Within GGA-PBEsol, H4MgRb2 (space group I4/mmm, tetragonal) is found to have a density of 2.797 g/cm³, a mean distance to the nearest neighbour of 2.261 Å, a lattice constant a of 4.112 Å, a lattice constant c of 13.99 Å and a mean distance from the Rb site to its 9 nearest neighbours of 2.904 Å.

Mo2S6Se4Sn3 (space group P3m1, trigonal) was studied in r²SCAN+rVV10, where its density equals 5.278 g/cm³, its mean distance to the nearest neighbour equals 2.546 Å, its lattice constant a equals 3.573 Å, its lattice constant c equals 30.06 Å and its mean distance from the Mo site to its 6 nearest neighbours equals 2.530 Å.

Cr2F7K (space group Cmmm, orthorhombic) was studied in r2SCAN meta-GGA (remark: not the ground state), where its density equals 3.577 g/cm³, its mean distance to the nearest neighbour equals 1.997 Å, its lattice constant a equals 6.157 Å, its lattice constant b equals 10.91 Å, its lattice constant c equals 3.814 Å and its mean distance from the Cr site to its 7 nearest neighbours equals 2.011 Å.

Ir2NiTi (space group I-4m2, tetragonal) was studied in r2SCAN meta-GGA, where its density equals 15.04 g/cm³, its mean distance to the nearest neighbour equals 2.636 Å, its lattice constant a equals 3.728 Å, its lattice constant c equals 7.798 Å and its mean distance from the Ir site to its 12 nearest neighbours equals 2.677 Å.

La2Te2HF (space group P-6m2) was studied in HSE06 hybrid DFT, where its density equals 6.531 g/cm³, its mean distance to the nearest neighbour equals 2.739 Å, its lattice constant a equals 4.268 Å, its lattice constant c equals 8.912 Å and its mean distance from the Te site to its 12 nearest neighbours equals 3.322 Å.

In the lab, LaP (Fm-3m) shows a density of 5.157 g/cm³ (X-ray) and a = 6.01 Å (rock-salt). rock-salt LaP was studied in GGA-PBEsol, where its density equals 5.281 g/cm³, its mean distance to the nearest neighbour equals 2.989 Å, its lattice constant a equals 5.978 Å and its mean distance from the La site to its 6 nearest neighbours equals 2.989 Å.

Within GGA-PBEsol, Pb2SeTe6Zn5 (space group R3m, rhombohedral) is found to have a density of 7.594 g/cm³, a mean distance to the nearest neighbour of 2.877 Å, a lattice constant a of 4.092 Å, a lattice constant c of 71.72 Å and a mean distance from the Zn site to its 6 nearest neighbours of 2.841 Å.

Within r2SCAN meta-GGA, Ba3Fe2O5 (space group Immm) is found to have a density of 6.026 g/cm³, a mean distance to the nearest neighbour of 2.209 Å, a lattice constant a of 3.870 Å, a lattice constant b of 4.049 Å, a lattice constant c of 21.23 Å and a mean distance from the Fe site to its 4 nearest neighbours of 2.000 Å.

Within r2SCAN meta-GGA, PdRb2S2 (space group Cmc2_1, orthorhombic) is found to have a density of 4.148 g/cm³, a mean distance to the nearest neighbour of 2.762 Å, a lattice constant a of 3.655 Å, a lattice constant b of 12.13 Å, a lattice constant c of 12.34 Å and a mean distance from the Rb site to its first shell of neighbours of 3.678 Å.

Within GGA-PBEsol, Co3FePd3 (space group R3m, rhombohedral) is found to have a density of 10.42 g/cm³, a mean distance to the nearest neighbour of 2.550 Å, a lattice constant a of 2.634 Å, a lattice constant c of 43.91 Å and a mean distance from the Pd site to its 12 nearest neighbours of 2.624 Å.

C2H6Cl5TaSe (space group Cmc2_1, orthorhombic) was studied in r²SCAN+D3(BJ), where its density equals 3.007 g/cm³, its mean distance to the nearest neighbour equals 1.636 Å, its lattice constant a equals 8.030 Å, its lattice constant b equals 11.89 Å, its lattice constant c equals 10.81 Å and its mean distance from the Se site to its 2 nearest neighbours equals 1.947 Å.

Within GGA-PBEsol, NbNi2Si10TaTi2 (space group I4/mmm, tetragonal) is found to have a density of 5.787 g/cm³, a mean distance to the nearest neighbour of 2.385 Å, a lattice constant a of 5.281 Å, a lattice constant c of 15.80 Å and a mean distance from the Si site to its 12 nearest neighbours of 2.718 Å.

Within HSE06+D3, C6H8B2Te4 (space group P-1) is found to have a density of 2.882 g/cm³, a mean distance to the nearest neighbour of 1.394 Å, a lattice constant a of 4.739 Å, a lattice constant b of 7.026 Å, a lattice constant c of 11.05 Å and a mean distance from the Te site to its first shell of neighbours of 1.664 Å.

Within r2SCAN meta-GGA, Co3Ni2RuSi4 (space group Pmm2, orthorhombic) is found to have a density of 7.116 g/cm³ and a mean distance to the nearest neighbour of 2.331 Å.

Within r2SCAN meta-GGA, AlPtW2 (space group Pmmm, orthorhombic) is found to have a density of 16.02 g/cm³, a mean distance to the nearest neighbour of 2.599 Å, a lattice constant a of 2.735 Å, a lattice constant b of 4.242 Å, a lattice constant c of 5.270 Å and a mean distance from the Al site to its 12 nearest neighbours of 2.782 Å.

Within r2SCAN meta-GGA, Ca2Pt2Hg (space group Immm) is found to have a density of 10.01 g/cm³, a mean distance to the nearest neighbour of 2.804 Å, a lattice constant a of 4.488 Å, a lattice constant b of 5.890 Å, a lattice constant c of 8.424 Å and a mean distance from the Hg site to its 4 nearest neighbours of 2.774 Å.

Within r2SCAN meta-GGA, AlMgTe4Tl (space group I-4, tetragonal) is found to have a density of 5.243 g/cm³, a mean distance to the nearest neighbour of 2.698 Å, a lattice constant a of 6.219 Å, a lattice constant c of 12.55 Å and a mean distance from the Tl site to its 4 nearest neighbours of 2.895 Å.

AuSc2Tl (space group P4/mmm, tetragonal) was studied in r2SCAN meta-GGA, where its density equals 9.606 g/cm³, its mean distance to the nearest neighbour equals 2.979 Å, its lattice constant a equals 3.443 Å, its lattice constant c equals 7.165 Å and its mean distance from the Tl site to its 14 nearest neighbours equals 3.276 Å.

LaO6Sr2Ta (space group R-3, rhombohedral) was studied in HSE06 hybrid DFT, where its density equals 6.456 g/cm³, its mean distance to the nearest neighbour equals 2.137 Å, its lattice constant a equals 6.052 Å, its lattice constant c equals 14.38 Å and its mean distance from the Sr site to its 3 nearest neighbours equals 2.498 Å.

Within GGA-PBEsol, ZrScAg8 (space group C2/m) is found to have a density of 9.456 g/cm³, a mean distance to the nearest neighbour of 2.871 Å, a lattice constant a of 4.994 Å, a lattice constant b of 14.57 Å, a lattice constant c of 4.995 Å and a β of the conventional cell of 105.1 °.

Within HSE06 hybrid DFT, GeO5Pb3 (space group P-43m, cubic) is found to have a density of 8.372 g/cm³, a mean distance to the nearest neighbour of 2.126 Å, a lattice constant a of 5.355 Å and a mean distance from the Pb site to its 6 nearest neighbours of 2.602 Å.

Within r2SCAN meta-GGA, CrMn2Pt (space group Fm-3m, cubic) (remark: doubtful: the run may have ended in a false, metastable or unconverged electronic or spin state) is found to have a density of 9.677 g/cm³, a mean distance to the nearest neighbour of 2.709 Å, a lattice constant a of 6.257 Å and a mean distance from the Pt site to its 8 nearest neighbours of 2.709 Å.

Ag2CdSiTe4 (space group C2, monoclinic) was studied in r2SCAN meta-GGA, where its density equals 5.696 g/cm³ and its mean distance to the nearest neighbour equals 2.642 Å.

Lu2STe (space group R-3m, rhombohedral) was studied in GGA-PBEsol, where its density equals 9.474 g/cm³, its mean distance to the nearest neighbour equals 2.731 Å, its lattice constant a equals 3.934 Å, its lattice constant c equals 19.99 Å and its mean distance from the Lu site to its 3 nearest neighbours equals 2.632 Å.